We ran r²SCAN on MgCd5S5Se (space group P3m1) (pressure: 0.5 GPa) and found that its average volume per atom is 25.3 Å³/atom.

When Co11Pd3 (space group P3m1) (-1.2% biaxial strain in the (0001) plane) is calculated with MACE-MPA-0 (machine-learned potential), the average volume per atom is 11.8 Å³/atom.

We ran r²SCAN on Co2Au intermetallic (space group P63/mmc) (pressure: 6 GPa) and found that its average volume per atom is 13.2 Å³/atom.

We ran MACE-MPA-0 (machine-learned potential) on Fe5Rh4Cu intermetallic (space group P4/m) and found that its average volume per atom is 13.5 Å³/atom.